Calculated properties

Compound	Symmetry	Case	Method	Remark	Result
monoclinic HfO₂ with a fluorinated (001) face carrying bridging fluorine at an areal density of 7.6 nm⁻²	-	O atom (bonded to H and O, and to Hf of the surface; donating an H bond to F, donating an H bond to O; one of 2 alike) of intact adsorbed H2O2, θ = 0.95 nm⁻²	r²SCAN on r²SCAN+rVV10 geometries	one of several forms of this termination; the surface is metastable, as it has a lower form; less sure, as electrons probably drifted into a level that the hole pulls down	Bader charge of O (with the core hole, counting its charge) -0.41 e; adsorbate's gain of Bader electrons with the core hole (which overstates the charge transfer) 0.27
Co	Fm3̄m	tensile loading in the [100] direction, uniaxial stress state	PBEsol	-	volume change (at 1% tensile strain) 0.3 %; volume change (at 2.5% tensile strain) 0.8 %; volume change (at 5% tensile strain) 1.6 %; volume change (at 7.5% tensile strain) 2.6 %; volume change (at 10% tensile strain) 3.7 %; volume change (at 12.5% tensile strain) 5.0 %
pristine AlN(101̄0)	-	C atom (bonded to H and 2 C, and to Al of the surface; one of 2 alike) of adsorbed RuCp2 (with a ligand detached from its metal), θ = 1.08 nm⁻²	PBEsol ΔSCF on r²SCAN+rVV10 geometries	not checked against measurements; partly dissociated, with a bond stretched by over 18%	core-level C 1s binding-energy shift (relative to C bonded to H, 2 C and Ru in gaseous RuCp2) -0.69 eV
conversion of adsorbed BH₃ and adsorbed fluorine into adsorbed BH₂ and adsorbed HF on Pt(111)	-	-	optB88-vdW//rev-vdW-DF2	the same calculation in rev-vdW-DF2 missed its lab check; only an estimate, as no saddle converged; the top lies below the separated reactants or products	activation barrier from the separately adsorbed reactants -0.18 eV
β-Si₃N₄	-	nearest-neighbor C_Si–Ti_Si pair, charge +1, spin 1/2, about C1 symmetry, nucleus: N with 2 Si at 1.72 Å and 1 Ti at 1.88 Å, 2.77 Å from the atom with the most spin	DD-PBE0 on HSE06 geometries	-	isotropic ¹⁴N hyperfine coupling a 7.26 MHz; axial ¹⁴N hyperfine coupling b (A∥ = a + 2b) 4.28 MHz; quadrupole coupling eQVzz/h of ¹⁴N 0.82 MHz; net spin on the atom (in its Voronoi cell) 0.075 electrons
dissociation of adsorbed Ir(CH₂CHCH₂)(CO)₃ into adsorbed Ir(CH₂CCH₂)(CO)₃ and H on CH₂CHCH₂-precovered Ir(111) (3.1 CH₂CHCH₂ per nm²)	-	surface cell area 1.61 nm²	rev-vdW-DF2	this method missed its lab check on clean surfaces' barriers; the barrier may be far too high, as the path may not begin at the reactant's lowest pose	energy of the transition state relative to the gas-phase reactant -2.60 eV; energy of the transition state less that on the clean surface, both relative to the gas 0.87 eV
the gas-phase protolysis TaH(CH3)3Cl + H2 → TaH2(CH3)3 + HCl	-	-	collision-limit rate theory on r²SCAN-D4//ωB97X-D3(BJ)	the same calculation in ωB97M-V missed its lab check on rates; no saddle was found, and the real rate may be far lower	log10 of an upper bound on the rate constant in cm³ molecule⁻¹ s⁻¹ (100 °C, high-pressure limit) -31.8; log10 of an upper bound on the rate constant in cm³ molecule⁻¹ s⁻¹ (200 °C, high-pressure limit) -26.6; log10 of an upper bound on the rate constant in cm³ molecule⁻¹ s⁻¹ (300 °C, high-pressure limit) -23.2; log10 of an upper bound on the rate constant in cm³ molecule⁻¹ s⁻¹ (400 °C, high-pressure limit) -20.9
cubic Y₂O₃	Ia3̄	Cu_Y center, Y site in a shell of 6 O, mean radius 2.28 Å, charge states +2 and +1 with net moments of 2 μB and 1 μB respectively	HSE06	the same atoms are lower as another defect; the host also self-traps holes; such energies were too low in their lab check	vertical photoionization energy (hole release from charge +2) 1.56 eV